Computed values

beta-Ga2O3 [C2/m], Co on Ga's site, on the Ga site with 6 O neighbours at a mean 2.00 Å, net spin 2 μB at charge 0 and 3 μB at charge -1, in a metastable form at charge 0 by DFT (r2SCAN) (remark: a lower electronic state was found; the host also self-traps holes; from an extrapolated curve; such barriers missed their lab check, and real ones can be far lower) → classical thermal barrier for hole capture from the 1D configuration-coordinate model, starting charge state -1 0.21 eV
monoclinic HfO₂ [P2₁/c, No. 14], O-site S adjacent to Hf-site W, in its lowest form at each charge by hybrid DFT (HSE06) (remark: not checked against measurements) → V_rel (q = +1, E_F = VBM) 9.7 Å³, V_rel (q = +1, E_F = CBM) 9.7 Å³
tungsten silicide (WSi₂) [I4/mmm, No. 139], free-standing (110) nanofilm (thickness 1.14 nm), 5 atomic layers, with 5.6 O atoms/nm² adsorbed in an ordered layer on the top face by DFT (r2SCAN) → geometry-optimised interlayer separation (layers 1 and 2 from the top) 2.268 Å, geometry-optimised interlayer separation (layers 2 and 3 from the top) 2.271 Å, geometry-optimised interlayer separation (layers 3 and 4 from the top) 2.276 Å
solid Ta(C5H15N2Si)2Cl3 (C5H15N2Si has SMILES CN(C)[N-][Si](C)(C)C), molecular crystal, space group P21/c, 8 formula units per primitive cell by rev-vdW-DF2 → average Ta-Cl bond distance 2.439 Å, average Ta-N bond distance 2.104 Å, nearest Cl–H distance between neighboring molecules 2.76 Å, closest intermolecular H···H contact 2.15 Å, nearest C–H distance between neighboring molecules 2.84 Å
Pt/Rh(100), single adatom at a close-packed step by RPBE (remark: the same calculation in r2SCAN+rVV10 missed its lab check on metal adatoms) → energy change on adsorbing a free atom at the step's foot (negative if bound) -4.960 eV
single Pt adatom at a triangular-microfacet step edge (B step) on the (111) face of Pd by DFT-PBEsol (remark: the adatom is metastable, as it's lower once it enters or rearranges the surface; the program warned about an electronic state) → nearest-neighbor Pd distance at the step foot 2.55 Å, q_Bader at the step foot -0.17 e, Hirshfeld local magnetic moment magnitude at the bottom of the step 0.00 μ_B
TiN(111) with a complete NH monolayer at the would-be N positions, S atom (in F4S, which has no bond to the surface; bonded to 4 F) of reacted SF6 (split into F4S (with no bond to the surface) and 2 × F (on Ti)), coverage 1.08 per nm² by RPBE ΔSCF on r²SCAN+rVV10 geometries (remark: its lab check passed, but had no case like this; an idealized termination; other products may be lower; a charge-transfer final state, so the main line may lie higher) → BE(S 2p3/2) relative to the Fermi edge with single-line experimental calibration 168.19 eV
AlI₃ adsorbed on the N(CH₃)₂-precovered Al-terminated Al₃Ta(110) surface (3.6 N(CH₃)₂/nm²), 1.4 nm² cell by r²SCAN+rVV10//rev-vdW-DF2 (remark: the same calculation in rev-vdW-DF2 missed its lab check on clean surfaces; the layer rearranges into a higher form than its reference, and a lower one may exist; it may split as it lands) → ΔE_ads (negative for stable adsorption) -1.65 eV, E_ads − E_ads(clean surface), positive if weaker 1.10 eV
C-type Sc₂O₃, Sc-site Ca, on the 8a site with 6 O neighbours at a mean 2.12 Å by r²SCAN with HSE06 band edges + a polaron self-interaction correction (remark: a charge may not be stable; this method missed its lab check on levels) → ZPL energy for electron capture by the 0 charge state 4.81 eV, Franck–Condon relaxation energy on electron trapping by the 0 charge state 1.06 eV, avg. phonon energy (e⁻ capture at q = 0) 59 meV, lower limit of the Huang-Rhys parameter for electron capture at q = 0 18.0, classical activation energy for non-radiative electron capture by a centre of charge 0 3.33 eV, full width at half maximum of the emission band at 300 K for electron capture at charge 0 0.65 eV
amorphous 5:1:3 indium-gallium-zinc oxide, O atom (bonded to 2 In and 2 Zn; 3.54 Å from the defect) at an O vacancy holding two H (charge +2; as one H on metal and a hydroxyl; the missing O was bonded to 2 In, 1 Ga and 1 Zn; nearest metals In at 2.2 Å, Zn at 2.2 Å, In at 2.3 Å, Ga at 2.3 Å and In at 3.4 Å) by HSE06 on r²SCAN geometries (remark: such values missed their lab check; a learned potential made the glass) → C_Q(¹⁷O) -2.70 MHz
SiO₂(101) (α-cristobalite, 4.9 single silanols/nm²), reaction O-Ti(OEt)3* + H2O → O-Ti(OH)(OEt)2* + EtOH (co-reactant's ligand exchange; following O-H* + Ti(OEt)4 → O-Ti(OEt)3* + EtOH; the grafted Ti is bonded to one O of the surface), 1.63 nm² cell by transition-state theory on HSE06-D3(BJ)//r²SCAN+rVV10 with a ωB97M-V cluster correction (remark: r2SCAN+rVV10 missed its lab check on barriers; the products lie above the transition state) → base-10 logarithm of the forward reaction rate constant (s⁻¹) from the adsorbed complex at 300 °C 9.5, base-10 logarithm of the forward reaction rate constant (s⁻¹) from the adsorbed complex at 400 °C 9.9
the aqueous cleavage of the Ge-Ge bond of Ge(OGeH3)2(GeH3)-GeH3 (a cluster model of germanium under its native oxide) by water, 3 further explicit waters, in pure water, associative path by PBE0-D3(BJ)/SMD//B3LYP-D4 (remark: this method missed its lab check; the change with temperature is unreliable; ωB97M-V's barriers for Ge and SiGe are far above those from measured etch rates) → log10 k (Eyring, per bond, k in s⁻¹, 80 °C, pure water) -8.5, log10 k (Eyring, per bond, k in s⁻¹, 160 °C, pure water) -6.3
bare rutile TiO2(110), ordered monolayer of the phosphonic acid C2H7O3P (R-PO(OH)2 → RPO3H* + H*, R = ethyl, H* on a surface anion), 3.49 molecules per nm², 2 per cell by BEEF-vdW on rev-vdW-DF2 geometries (remark: not checked against measurements; sensitive to the slab's thickness; protons moved, so the layer isn't quite the equation's product) → ΔE_rxn per molecule (vs uncoated surface + gas, negative if favourable) -1.78 eV
bare InAs(110), surface In atom (bonded to 3 As, and to Cl of the adsorbate; 0.3 Å below the adsorbate-free surface's top heavy atom) beside the adsorbed product of the step TiCl4 → TiCl3* + Cl*, coverage 0.64 per nm² by r²SCAN on r²SCAN+rVV10 geometries (remark: the product may have lower forms) → ground-state q_Bader(In) 0.99 e, Bader charge of In with the core hole (hole charge included) 1.12 e
HCOOH(ads) → COOH(ads) + H(ads) on Mo(110) at a PF₃ precoverage of 3.6 nm⁻², 1.12 nm² cell by harmonic transition-state theory on optB88-vdW//rev-vdW-DF2 (remark: the same calculation in rev-vdW-DF2 missed its lab check on clean surfaces' barriers; any barrier to entering the layer is left out) → log10 of the unblocked reaction probability per gas-surface encounter at 300 °C (no blocking by the layer) 0.0
reaction N₂H₄* → NH₂NH* + H* on Ru(10-15) precovered with 1.2 DMBD per nm², 1.69 nm² cell, dmbd: 2,3-dimethylbutadiene by optB88-vdW//rev-vdW-DF2 (remark: the same calculation in rev-vdW-DF2 missed its lab check on clean surfaces' barriers; the clean surface's cell may differ in width) → ΔE_a,app (covered − clean), with gas-phase reference states 0.10 eV
gallium arsenide (GaAs), As-site O adjacent to an As-site vacancy, net spin 1 μB at charge +1 and 0 μB at charge 0, in a metastable form at charge +1 by DD-r²SCAN (remark: one charge is never the lowest (negative U); such values missed their lab check) → E_em for electron capture at q = +1 (vertical, if radiative) 0.62 eV, optical ionization energy (vertical) for hole detrapping from charge +1 0.73 eV
a-In-Ga-O (cation ratio In:Ga = 1:1), O atom (bonded to 2 In and 2 Ga; to 3 In and 1 Ga without the defect; 2.70 Å from the defect) at interstitial H (charge -1; as H on metal; nearest metals In at 1.8 Å, In at 2.1 Å, Ga at 2.7 Å, In at 3.2 Å and Ga at 3.4 Å) by LAK on r²SCAN geometries (remark: such values missed their lab check; a learned potential made the glass; usually not the lowest form at this charge; includes a lasting rearrangement of the glass) → C_Q(¹⁷O) 2.40 MHz
H_i defect in amorphous In-Ga oxide, cation ratio In:Ga = 1:2, mean over samples by HSE06 + transition-state theory with r²SCAN prefactors (remark: a learned potential made the glass; the activation energy is too high, to judge by measurements) → log D (base 10, D in cm²/s) at 100 °C with E_F pinned at the CBM and trapping in the -1 charge state -18.9, log D (base 10, D in cm²/s) at 200 °C with E_F pinned at the CBM and trapping in the -1 charge state -15.2
B substituting for Si at the Σ9 (221)[1-10] symmetric tilt grain boundary in diamond-cubic Si, charge 0, one solute atom per 1.33 nm² by DFT-PBEsol (remark: not checked against measurements; its zero is rough, as the thin grains aren't like the bulk; a carrier is delocalized, so it depends on the cell's size) → solute binding energy at the most stable site relative to a substitutional site in bulk Si, negative if bound -0.16 eV
polar orthorhombic (Pca21) Hf₀.₅Zr₀.₅O₂ with Ba on 3.12% of the cation sites and compensating vacancies on 1.56% of the O sites, clamped to the polar phase's (001) plane at +1% biaxial strain, in its own lowest orientation, one quasi-random Zr16Hf15BaO63 cell by r²SCAN+rVV10 (remark: not checked against measurements) → ΔE vs. polar Pca21 film -5.7 meV per formula unit
Ta(NH₂)₃F₂ + NH₃ → Ta(NH₂)₄F + HF (gas-phase protonolysis) by ωB97X-D3(BJ) → Ta-N bond length in the first product (bond formed by the reaction) 2.00 Å, Mayer bond order of the new Ta-N bond in the first product 1.20, Hirshfeld charge q(Ta) in the first product 0.77 e, H-F distance (new bond, second product) 0.93 Å, MBO of the newly formed H–F bond in product 2 0.97
a-Ga-Zn-O (cation ratio Ga:Zn = 5:1), O atom (bonded to 3 Ga; 3.20 Å from the defect) at an O vacancy (charge +2; the missing O was bonded to 3 Ga; nearest metals Ga at 1.6 Å, Ga at 2.2 Å, Ga at 2.6 Å, Ga at 3.3 Å and Ga at 3.4 Å) by DFT (r2SCAN) (remark: such values missed their lab check; a learned potential made the glass; includes a lasting rearrangement of the glass) → C_Q(¹⁷O) 4.44 MHz, quadrupolar asymmetry parameter η_Q 0.44
hexagonal La2O3 [P-3m1], F on O's site next to Si on La's site, charge 0, at a 4-fold site of O, C1 but nearly Cs symmetry, local vibrational mode: the 2nd highest of 2 by DFT (r2SCAN) (remark: its lab check passed, but had no case like this) → harmonic wavenumber ν̃ 663 cm-1, harmonic wavenumber for ²⁸Si → ³⁰Si isotopic substitution at the Si atom of the defect 655 cm-1